- gaseous TaEtCl2⁻, doublet, anion of: dichloro(ethyl)tantalum: B2GP-PLYP-D3(BJ)//ωB97X-D3(BJ) (remark: a ground state's spin is unsure) change in electronic energy from doublet to quartet 0.13 eV
- a free-standing (011) film of 8 cation layers cut from polar orthorhombic (Pca21) HfO2, polar axis c, with 1 HF taken up on each face per 37 Å² cell: r2SCAN+rVV10 (remark: not checked against measurements; it may have no barrier to the lower form; only metastable) mean metal–OH distance for OH bonded to 2 metal atoms at the negative polar face 2.17 Å, average net Bader charge of 2-fold cation-coordinated OH at the negative polar surface -0.68 e
- 4H-SiC (P63mc) doped with nitrogen to 1.3×10²¹ cm⁻³ (2.78% of the silicon sites), periodic supercell, dopant charge state q = 0, k site next to 4 C, undoped r2SCAN cell parameters, site point group Cs, SOC not included: TASK on r2SCAN geometries (remark: not checked against measurements; another form is close in energy, and other methods may prefer it) magnetic moment per impurity atom 1 μ_B, site-projected magnetic moment of N 0.27 μ_B, mag. moment on the atoms bonded to N 0.26 μ_B
- GaN(10-10) (clean surface), C atom (in C2H6N; bonded to 3 H and N; one of 2 alike) of the adsorbed product of the step Hf(NMe2)4 → Hf(NMe2)3* + NMe2*, at a coverage of 1.01/nm²: PBEsol ΔSCF on r2SCAN+rVV10 geometries (remark: not checked against measurements; the product may have lower forms) C 1s XPS chemical shift vs. C bonded to 3 H and one N in gaseous tetrakis(dimethylamido)hafnium -0.63 eV
- diamond cubic silicon, carbon–nitrogen complex (C_i–N_i), charge 0, spin 1/2, about Cs symmetry, nucleus: Si with 4 Si at 2.33 to 2.36 Å, 3.15 Å from the atom with the most spin, mean of 2 alike: DD-PBE0 on HSE06 geometries Voronoi spin population of the atom 0.036 electrons
- AlN(0001), with three F for every four top Al atoms, surface F atom (bonded to Al, and to Al of the adsorbate; 0.1 Å below the adsorbate-free surface's top heavy atom; one of 2 alike) beside reacted AlMe2Cl (split into C2H6Al (on Al and F) and Cl (on Al)), coverage 1.00 per nm²: r2SCAN on r2SCAN+rVV10 geometries (remark: the slab has an unscreened polarization field; other products may be lower) ground-state Bader charge of F -0.89 e, F Bader charge (core-hole state, incl. hole charge) -0.08 e
- gaseous HfCp2(OMe)2, name: bis(cyclopentadienyl)dimethoxohafnium: PBE0-D3(BJ)//ωB97X-D3(BJ) (remark: not checked against measurements) VIE 7.83 eV, adiabatic ionization energy (AIE) 7.38 eV
- Al in place of one Cu atom 1.0 Å below the Al-terminated θ-CuAl2(001) surface: RPBE on rescaled rev-vdW-DF2 geometries (remark: the same calculation in rev-vdW-DF2 missed its lab check on pure metals; run without spin, though it may be magnetic) substitution energy E_sub (Al on the Cu site, elemental solid reference states) 0.66 eV, segregation energy relative to the equivalent site 3.5 Å below the surface (negative if this site is favored) -0.17 eV
- amorphous InGaZnO4 of low density (5.24 g/cm³), In atom (bonded to 5 O at 2.11 to 2.25 Å), defect-free, quenched sample 2: r2SCAN (remark: such values missed their lab check, which had only other elements; a learned potential made the glass; the sign means little, as η is near 1) quadrupole coupling constant C_Q of ¹¹⁵In 233 MHz, quadrupole asymmetry parameter η 0.90
- amorphous SiO2 surface with an OH density of 4.1 nm⁻², reaction O-H* + Ru(EtCp)(dmpd) → O-Ru(EtCp)* + Hdmpd (Ru(EtCp)(dmpd) = (2,4-dimethylpentadienyl)(ethylcyclopentadienyl)ruthenium), 1.45 nm² periodic slab, gas held at 10 Pa: transition-state theory on rev-vdW-DF2//r2SCAN+rVV10 (remark: this method missed its lab check on sticking probabilities; an approximate top, which may be no true saddle; one patch of a glass that a learned potential made; the product can fall back, so it assumes a further step that takes 1 s; the slab has a lower form) log10 of the net rate per site in s⁻¹ at 150 °C, ignoring competing reactions -5.4, log10 of the net rate per site in s⁻¹ at 250 °C, ignoring competing reactions -3.9, log10 of the net rate per site in s⁻¹ at 350 °C, ignoring competing reactions -2.5, log10 of the net rate per site in s⁻¹ at 450 °C, ignoring competing reactions -1.4
- amorphous In-Ga-O with In:Ga = 1:5, O atom (neighbours Ga at 1.88 Å (which has 4 O), Ga at 1.95 Å (6 O), In at 2.08 Å (5 O); H at 2.21 Å; 2.21 Å from the defect) at an O vacancy holding two H (charge +1; as two H on metals; the missing O was bonded to 1 In and 3 Ga; nearest metals Ga at 2.1 Å, Ga at 2.3 Å, In at 2.3 Å, Ga at 2.9 Å and In at 3.6 Å): r2SCAN (remark: a learned potential made the glass; the structure isn't a minimum in HSE06; this form is never the stable one in HSE06) s-orbital spin population in the atom's PAW sphere 0.004 electrons, α minus β p-electron population in the atom's PAW sphere 0.086 electrons
- F at the Σ7 (21-30) symmetric tilt boundary about [0001] in hcp Ru, solute coverage 1.64 atoms/nm²: RPBE (remark: the same calculation in r2SCAN missed its lab check) ΔE_seg of the lowest-energy segregation site vs. the most stable bulk Ru site (negative = favourable) -2.01 eV
- amorphous Si3N4 with surface densities of 4.3 NH2 and 4.3 NH per nm², reaction [C4H10N]H* + HfCp(NMe2)3 → [C4H10N]Hf(C5H5)(NMe2)2* + HNMe2 (HfCp(NMe2)3 = (cyclopentadienyl)tris(dimethylamido)hafnium) at a full inhibitor layer of butylamine (bound by BuNH2 → C4H11N*; 1.7 per nm²), 1.16 nm² periodic slab, gas held at 10 Pa: transition-state theory on r2SCAN+rVV10 (remark: not checked against measurements; an unconfirmed saddle; its edge-sharing tetrahedra may be unusually reactive; one patch of a glass that a learned potential made; other bonds change too; the slab has a lower form; with estimated vibrations) Arrhenius activation energy referenced to the adsorbed state at 250 °C 0.91 eV, log₁₀ of the Arrhenius prefactor for the surface reaction starting from the adsorbed state, in s⁻¹, at 250 °C 11.9, log10 of the forward rate constant from the adsorbed state (s⁻¹) at 250 °C 3.1, log10 γ (γ = reaction probability per collision) at 250 °C -6.9
- gas-phase reaction Ta(NtBu)(NMe2)3 → Ta(NtBu)(NMe2)2 + NMe2: r2SCAN-D4//PBE0-D3(BJ) (remark: not checked against measurements) DH_298 (bond dissociation enthalpy) 357.1 kJ/mol
- O vacancy near the interface of monoclinic HfO2(001) on amorphous SiO2, 3.4 Å deep in the a-SiO2 layer measured from interface 1, bonded to 2 Si: HSE06 (remark: one site in one model; this method missed its lab check) 29Si isotropic hyperfine interaction at the main spin-bearing atom, charge state +1 -1108.8 MHz
- gas-phase dissociative ionization e⁻ + WF5(NEtMe) → WF4(NEtMe)⁺ + F + 2 e⁻: r2SCAN-D4//ωB97X-D3(BJ) (remark: not checked against measurements) thermochemical reaction threshold ΔE(0 K) 12.20 eV
- (110) surface of copper: PBEsol WF 4.48 eV
- a parallel bilayer of H-MoTe2 sliding from AbA BcB to AbA CaC stacking, at +1% biaxial strain, sites lettered from the bottom, anions in capitals: rev-vdW-DF2 (remark: not checked against measurements; sensitive to the choice of valence shells) energy per unit length of a shear soliton (FK model) 0.901 eV/nm, EDW (tensile wall, FK model) 1.451 eV/nm, tensile soliton width (Frenkel-Kontorova model) 4.99 nm
- oxygen at the coincidence-lattice interface between the (110) face of Mo and the (0001) face of Ti, 1 solute per 1.05 nm², 15:14 surface unit cell match, twist angle 0.4°, Ti strain 1.4% and -0.6%: RPBE (remark: the same calculation in r2SCAN missed its lab check; an idealized interface, with no sites tried inside the Ti; the partner has distorted; a lower, rearranged form isn't counted; the host has moments that may be an artifact) change in ideal work of separation per segregant atom, Rice-Wang thermodynamic model, segregant on the Mo fracture surface (negative if embrittling) 0.20 eV
- amorphous In-Ga-Zn oxide (In:Ga:Zn = 4:2:3), O atom (of a hydroxyl; neighbours In at 2.22 Å (which has 6 O), In at 2.29 Å (6 O), In at 2.36 Å (7 O); H at 0.971 Å; 0.97 Å from the defect) at interstitial H (charge +1; as a hydroxyl; nearest metals In at 2.7 Å, Ga at 2.7 Å, In at 2.8 Å, In at 2.8 Å and Ga at 3.2 Å): r2SCAN (remark: not checked against measurements; a learned potential made the glass; without the cell's charged background, about 0.2 eV higher per unit of positive charge; with the core hole its sign may differ) initial-state O 1s binding energy relative to the average for oxygen in the defect-free film 1.19 eV, initial-state O 1s core-level binding energy shift relative to the same atom in the defect-free structure 1.56 eV
- gas-phase reaction Al(CH3CH(CH3)O)(CH3)2 + Si(OCH3)(OSiH3)3 → Al(OSi(OSiH3)3)(CH3)2 + CH3CH(CH3)OCH3, second reactant: a molecular model of a methoxy group; surface modeled: silica: ωB97X-D3(BJ) (remark: the new group bends back onto the metal, which a surface may not allow) entropy of reaction at 298 K and 1 bar -48.8 J/(mol K), ΔZPE of reaction 4.6 kJ/mol
- an isolated pair of neutral Mg and Y atoms, lowest electronic state found, head-on collision, by centre-of-mass energy: scalar-relativistic PBE0 (remark: not checked against measurements) distance of closest approach r0 at E = 1000 eV 0.4953 Å, distance of closest approach r0 at E = 3000 eV 0.3229 Å
- AlMe3 adsorbed on hydroxylated wurtzite ZnO(10-10), with 3.0 terminal OH, 3.0 bridging OH and 3.0 H2O per nm², molecular adsorbate, areal density 0.75 nm⁻²: rev-vdW-DF2//r2SCAN+rVV10 (remark: not checked against measurements; counts from the monomer, though the vapour can be largely dimers; a bond of the surface opens) adsorbate binding energy Eb (more negative = stronger binding) -1.35 eV
- bare W(110), reacted AlMe3 (split into CH3Al (on W) and 2 × CH3 (on W)), coverage 0.88 per nm²: r2SCAN on r2SCAN+rVV10 geometries (remark: other products may be lower) surface work function in the presence of the adsorbate 4.28 eV